{"compound": "Mo(110), with half a layer of O in threefold hollows (2×1)", "system": "C atom (in C12H10Co2O6; bonded to 3 C and Co) of reacted dicobalt hexacarbonyl tert-butylacetylene (rearranged), coverage 0.55 per nm²", "method": "r2SCAN+rVV10", "remark": "other products may be lower", "length of the shortest carbon–carbon bond [Å]": 1.43, "longest C-C bond distance [Å]": 1.51, "bond length d(C-Co) [Å]": 2.07, "vertical offset Δz from the highest non-H atom of the pre-adsorption surface [Å]": 2.9}
{"compound": "ZrO2:Tm (6.25 cat%) in the monoclinic P21/c phase with compensating V_O on 1.56% of sites", "system": "0 GPa, Zr30Tm2O63 quasirandom supercell, single configuration", "method": "r2SCAN+rVV10", "mean q_B(Tm) [e]": 2.19, "mean q_B(Zr) [e]": 2.68, "mean q_B(O) [e]": -1.34}
{"compound": "silanol-terminated SiO2(101) in the α-cristobalite structure, α_OH = 4.9 OH/nm² (single silanols only)", "system": "reaction O-Mg(EtCp)* + O3 → O-Mg(EtCpO3)* (oxidant's insertion; following O-H* + Mg(EtCp)2 → O-Mg(EtCp)* + EtCpH; the grafted Mg is bonded to one O and one OH of the surface), lateral cell area of 1.63 nm²", "method": "r2SCAN+rVV10", "product C–O distance for the shorter of the two bonds formed in the reaction [Å]": 1.45, "r(C-O) of the longer of the two newly formed bonds in the final state [Å]": 1.46}
{"compound": "single Cd atom on freestanding 1T-PtS2 monolayer with one S vacancy in the top S layer", "system": "binding site reached from above, in-plane periodic sheet, 47 atoms per cell excluding the adatom", "method": "HSE06+rVV10 on r2SCAN+rVV10 geometries", "HOMO energy referenced to vacuum at the atom-bearing face [eV]": -5.83, "LUMO energy relative to the vacuum level on the atom's side [eV]": -4.56}
{"compound": "alpha-aluminum(III) oxide", "space_group": "R-3c", "system": "magnesium at the aluminum position paired with calcium at the aluminum position, charge -1, spin 1/2, about C1 symmetry, nucleus: Al with 6 O at 1.85 to 1.98 Å, 1.85 Å from the atom with the most spin", "method": "HSE06", "remark": "the isotropic part lacks core polarization", "principal ²⁷Al hyperfine coupling of smallest magnitude [MHz]": -10.2, "²⁷Al principal hyperfine constant A_ii (middle in magnitude) [MHz]": -13.1, "²⁷Al principal hyperfine constant A_ii (largest in magnitude) [MHz]": -13.4}
{"compound": "Si etch reaction in which OH⁻(aq) accompanied by N(CH3)4⁺(aq) cleaves the Si-Si bond of the model cluster Si(SiH3)2F-SiH3", "system": "associative reaction path, 1 M etchant as a preformed complex, 3 added explicit waters", "method": "B3LYP-D4/C-PCM", "remark": "this method missed its lab check", "Gibbs energy change at 25 °C on going from the structure at the foot of the ωB97M-V barrier to the one at its top [kJ mol⁻¹]": 29.0}
{"compound": "fluorinated m-HfO2(-111) at a coverage of 18.3 F atoms nm⁻²", "system": "surface Hf atom (bonded to 3 O and 4 F, and to I of the adsorbate; 2.3 Å below the adsorbate-free surface's top heavy atom) beside intact adsorbed HfI4, surface concentration Γ = 0.76 nm⁻²", "method": "PBEsol ΔSCF on r2SCAN+rVV10 geometries", "remark": "its lab check passed, but had no case like this; the surface is metastable, as it has a lower form; its calibration, in a metal, may not carry over; at best metastable, as a reacted form is lower; a bond of the surface opens; less sure, as electrons probably drifted into a level that the hole pulls down; less sure for a transition metal in a compound", "E_B(Hf 4f7/2) (adsorbate-free surface E_vac = 0, calibrated to one experimental line) [eV]": 23.95}
{"compound": "amorphous In-Ga-Zn oxide (In:Ga:Zn = 2:1:1)", "system": "O atom (bonded to 1 In, 1 Ga and 2 Zn; 2.40 Å from the defect) at an O vacancy holding one H (charge -1; as H on metal; the missing O was bonded to 1 In, 1 Ga and 1 Zn; nearest metals Ga at 1.5 Å, In at 1.9 Å, Zn at 2.4 Å, Ga at 3.4 Å and Ga at 3.6 Å)", "method": "HSE06 on r2SCAN geometries", "remark": "such values missed their lab check; a learned potential made the glass; it may ionize in a larger cell; metals trap two of the electrons, and in HSE06 such forms are almost never as stable as charge +1", "¹⁷O quadrupolar coupling constant C_Q [MHz]": 3.98}